The (110) face of tetragonal InAlN₂ (indium aluminum nitride) in I4̄2d, No. 122 (5.0 Å film) was studied in HSE06@PBE, where its EA equals 4.14 eV.
Within DFT (PBE), Sb replacing Si (SbSi) in rhombohedral SiO₂ in R32, No. 155 (1 in 9) is found to have a net spin magnetization integrated over the cell of 1.001 μB and a largest atomic spin magnetic moment of 0.215 μB.